Simulation summary

According to r²SCAN+rVV10, a Cl atom (bonded to 3 Rh of the surface) of the adsorbed product of the step TiCl4 → TiCl3* + Cl* on adsorbate-free Rh(111) (coverage 1.01 per nm²) (remark: the product may have lower forms) has a shortest Cl–Rh bond length to the surface of 2.40 angstrom, a maximum Cl–Rh bond distance to the substrate of 2.46 angstrom and a height h above the top non-H atom of the adsorbate-free slab of 1.9 angstrom.